Computed values

InGaZnO4 in a low-density amorphous state at 4.75 g/cm³, O atom (bonded to 1 In and 3 Ga; 3.65 Å from the defect) at an O vacancy holding one H (charge +1; as H on metal; the missing O was bonded to 1 In, 1 Ga and 2 Zn; nearest metals Zn at 1.7 Å, Zn at 1.9 Å, Ga at 2.2 Å, In at 2.5 Å and Zn at 3.1 Å); DFT (r2SCAN) (remark: such values missed their lab check; a learned potential made the glass); quadrupole coupling C_Q of ¹⁷O 3.56 MHz; field-gradient asymmetry η 0.19